Simulation summary

Calculations on a Si atom (in a molecule with no bond to the surface; bonded to 4 O) of intact adsorbed Si(OEt)4 on α-cristobalite SiO2(101) with 4.9 single silanols per nm² (coverage 0.61 per nm²) with r²SCAN ΔSCF on r²SCAN+rVV10 geometries (remark: not checked against measurements) yield a core-level Si 2p3/2 binding-energy shift (relative to Si bonded to 4 O in gaseous Si(OEt)4) of 0.88 eV, an initial-state part of the Si 2p3/2 shift (relative to Si bonded to 4 O in gaseous Si(OEt)4) of 1.50 eV and a final-state (screening) part of the Si 2p3/2 shift (relative to Si bonded to 4 O in gaseous Si(OEt)4) of -0.62 eV.